Simulation summary

crystal; space group; system; functional; remark; result
Ag2InBiCl6; R3; on the lattice of Na2InBiCl6; DFT (PBEsol); -; calculated smallest direct gap 2.527 eV
In3GaB2Sb6; P3m1; -; DFT (PBEsol); -; formation energy 0.29 eV per atom
Al3Y; Pm-3m; on the lattice of Mg3Y; DFT (PBEsol); doubtful; mean Fermi velocity 5.431 10⁵ m/s
Li3Ti3Ir3SnSi2; Imm2; -; PBEsol+DMFT; -; "largest lasting moment of a d shell in the paramagnet 0.060 μB; largest instantaneous moment of a d shell 1.596 μB"